DFT results

PBE predicts that cadmium at the gallium position in Heusler GaMnCo2 (sublattice concentration 1/8) has a cell length a of 5.747 Å, a mean dopant–neighbour distance over the 8 closest atoms of 2.578 Å and a relative change in volume per atom of 1.630 %. PBE predicts that Zr2PbBaO6 [Pmm2] has a cell length a of 4.212 Å, a unit cell dimension b of 8.418 Å and a lattice parameter c of 4.255 Å. PBE+D3(BJ) gives TiHfSSe3 [Pm] a cell length a of 8.552 Å, a unit cell dimension b of 3.574 Å, a lattice parameter c of 8.558 Å, a calculated density of 6.295 g/cm3, an average nearest-neighbor distance ⟨d_NN⟩ of 2.527 Å and a conventional unit cell angle β of 92.67 deg. r²SCAN predicts that palladium at the silver position (next to 12 Ag) in InCu2Ag3 [P-6m2] (sublattice concentration 1/12) has a cell length a of 2.918 Å, a lattice parameter c of 13.28 Å, a mean dopant–neighbour distance over the 12 closest atoms of 2.900 Å and a relative change in volume per atom of -0.839 %. PBEsol predicts that S substituting for F in SrHF [I-4m2] (under +0.75% of biaxial strain in the (001) plane, 1 in 8) has a cell length a of 4.112 Å, a lattice parameter c of 5.957 Å, a mean dopant–neighbour distance over the 4 closest atoms of 2.698 Å and a relative change in volume per atom of 3.976 %. r²SCAN predicts that tellurium at the antimony position in half-Heusler CoZrSb [F-43m] (sublattice concentration 1/8) has a cell length a of 6.066 Å, a mean dopant–neighbour distance over the 4 closest atoms of 2.611 Å and a relative change in volume per atom of 0.049 %. PBE gives NbTaC2 [Pmm2] a cell length a of 3.052 Å, a unit cell dimension b of 2.877 Å, a lattice parameter c of 5.283 Å, a calculated density of 10.66 g/cm3, an average nearest-neighbor distance ⟨d_NN⟩ of 2.270 Å and a mean interatomic distance between carbon and its 6 nearest neighbouring atoms of 2.274 Å. PBEsol predicts that lead at the indium position in CuPt-ordered GaInAs2 (sublattice concentration 1/7) has a cell length a of 4.167 Å, a lattice parameter c of 20.66 Å, a mean dopant–neighbour distance over the 4 closest atoms of 2.710 Å and a relative change in volume per atom of 1.584 %.